Computed values

Ca1 O6 Pb1 Ti2 (space group Pmm2, #25), neutral missing titanium atom, simulation box of 30 atoms; DFT (PBEsol); mean outward relaxation of the nearest neighbours around the defect: 0.265 Å; displacement d_max of the most displaced host atom: 1.187 Å
Ni2 S2 Tl1 (space group I4/mmm, #139), neutral thallium on the nickel site, simulation box of 25 atoms; r2SCAN meta-GGA; mean outward relaxation of the nearest neighbours around the defect: 0.475 Å; displacement d_max of the most displaced host atom: 0.477 Å
Ag2 Li2 Sc1 (space group C2/m, #12), neutral missing scandium atom, simulation box of 30 atoms; DFT (PBEsol); mean outward relaxation of the nearest neighbours around the defect: -0.145 Å; displacement d_max of the most displaced host atom: 0.507 Å
Al2 O3 (space group R3m, #160), neutral missing oxygen atom (site 3 of 3), simulation box of 35 atoms; r2SCAN meta-GGA; mean outward relaxation of the nearest neighbours around the defect: -0.114 Å; displacement d_max of the most displaced host atom: 0.656 Å